Simulation summary

We ran PET-OMat-S (machine-learned potential) on the (110) facet of AlIn2P3 (space group No. 36) (11.9 Å slab) and found that its surface energy per unit area is 0.56 J m-2.

We ran DFT (PBEsol) on ScNaAs2O7 (space group No. 5) and found that its cell volume per atom is 13.2 Å3/atom.

When the (11-20) facet of CuUGe (space group No. 187) (4.1 Å slab) is calculated with DFT (r2SCAN) (remark: doubtful), the surface energy per unit area is 1.45 J m-2.

We ran DFT (PBEsol) on a (110) slab of InCuAgHf (thickness ≈ 14 Å, Au substituted for the outermost Ag) and found that its mean nearest-neighbour distance is 2.706 Å, its thickness excluding van der Waals radii is 12.67 Å and its distance from a substituent to the closest unsubstituted atom of the slab is 2.673 Å.

When GaAl2InP3As (space group No. 6) is calculated with hybrid DFT (HSE06), the vt (polycrystal) is 3.450 km s⁻¹ and the Debye characteristic temperature from elastic data is 406.0 K.

We ran hybrid DFT (HSE06) on Ag2ScMgF7 (space group No. 44) and found that its calculated maximum bandgap in the neighbourhood of the Fermi energy is 4.177 eV and its calculated HOMO-LUMO energy gap ΔEHL is 4.177 eV.

We ran DFT (PBEsol) on Al3V2 (space group No. 213) and found that its isotropic Poisson ratio (VRH) is 0.304, its longitudinal sound speed in the polycrystalline material is 7.132 km s⁻¹, its vt (polycrystal) is 3.786 km s⁻¹ and its Debye characteristic temperature from elastic data is 514.4 K.

When InMg3 (space group No. 194) is calculated with DFT (PBEsol), the cell volume per atom is 21.9 Å3/atom.

We ran r2SCAN+D3(BJ)-ATM on a neutral hydrogen monovacancy (1-fold site) in CaCs2H4 (space group No. 139) (supercell size: 35 atoms, reference: pure elements) (remark: doubtful: it includes the strain energy of another functional's geometry) and found that its defect formation enthalpy ΔHf is 1.15 eV.

When the (10-10) facet of IrZrAs (space group No. 189) (22.7 Å slab) is calculated with SCAN+rVV10, the WF is 3.73 eV.

When Pt2Si3 (space group No. 194) is calculated with DFT (r2SCAN), the mean density of states in a window of roughly ±0.4 eV centred on EF is 0.255 states/eV per atom.

We ran DFT (r2SCAN) on the (100) facet of ordered Ga0.5Al0.5Sb (space group No. 31) (4.3 Å slab) and found that its surface energy per unit area is 0.47 J m-2.

We ran r2SCAN+D3(BJ) on Bi substituting for Sn in AuIn3SnSb (space group Pmm2) (1 in 4) and found that its mean density of states in a window of roughly ±0.4 eV centred on EF is 0.456 states/eV per atom.

We ran r2SCAN+rVV10 on a neutral interstitial fluorine atom in TiHfSr2O6 (space group No. 12) (supercell size: 30 atoms, reference: pure elements) (remark: doubtful: it includes the strain energy of another functional's geometry) and found that its defect formation enthalpy ΔHf is -0.45 eV.

We ran DFT (PBEsol) on ordered InP0.4Sb0.6 (space group No. 44) and found that its cell volume per atom is 30.6 Å3/atom.

When ZnPdTi2 (space group No. 139) is calculated with DFT (r2SCAN), the a-axis length is 3.896 Å, the unit cell dimension c is 8.051 Å, the ρ_calc is 7.272 g/cm^3, the mean nearest-neighbour distance is 2.755 Å and the minimum nearest-neighbour distance is 2.755 Å.

When Ca2Cs2H2Cl3F (space group No. 69) is calculated with DFT (PBEsol), the hole eff. mass (directional harmonic avg.) is 1.007 m₀, the arithmetic mean of the Voigt and Reuss shear moduli is 17.93 GPa, the aggregate Young's modulus Y (VRH) is 44.77 GPa, the maximum zone-centre vibrational frequency of the computational cell is 1086 cm^-1, the isotropic Poisson ratio (VRH) is 0.248 and the longitudinal sound speed in the polycrystalline material is 4.096 km s⁻¹.

When Ga substituting for Sn in TlSnCl3 (space group R3c) (1 in 6) is calculated with hybrid DFT (HSE06), the calculated maximum bandgap in the neighbourhood of the Fermi energy is 0.994 eV and the calculated HOMO-LUMO energy gap ΔEHL is 0.000 eV.

We ran DFT (LDA) on B2TeSeS2 (space group P-1) and found that its ΔEf is -0.13 eV/atom.

When a neutral Pt vacancy in Sr6RhPt (space group P-31c) (32-atom cell) is calculated with hybrid DFT (HSE06), the mean density of states in a window of roughly ±0.4 eV centred on EF is 0.548 states/eV per atom.

We ran hybrid DFT (HSE06) on CdNa2STe (space group No. 156) and found that its calculated energy gap is 2.19 eV.

We ran DFT (r2SCAN) on tin on the germanium site in Mg2Ge2PAs3 (space group No. 5) (1/8 substitution) and found that its substitution energy E_sub is -0.09 eV.

We ran hybrid DFT (HSE06) on AlCu2S3 (space group No. 8) and found that its mean density of states in a window of roughly ±0.4 eV centred on EF is 0.395 states/eV per atom.

When a neutral gallium monovacancy (site 6 of 7) in Ga7P2As2Sb3 (space group No. 8) (supercell size: 42 atoms, reference: pure elements) is calculated with DFT (PBEsol) (remark: doubtful), the defect formation enthalpy ΔHf is 1.65 eV.